DFT results

1. MgAl10O16 (space group R3m): r2SCAN stiffness coefficient c11 414 GPa, stiffness coefficient c12 130 GPa, stiffness coefficient c13 101 GPa, stiffness coefficient c33 385 GPa, stiffness coefficient c44 88.8 GPa, stiffness coefficient c14 -39.1 GPa
2. Na3Mn3USe8 (space group R-3m): r2SCAN E_form -1.1 eV atom⁻¹
3. CeMgInBr6 (space group P-31c): HSE06 calculated VBM–CBM gap 3.8 eV
4. CaSc2Pd9 (space group R-3m): r2SCAN number of electrons in occupied 3d states per Sc atom 1.6, occupied Sc 3d band center relative to the Fermi level -2.52 eV, number of electrons in occupied 4d states per Pd atom 9.4, occupied Pd 4d band center relative to the Fermi level -2.90 eV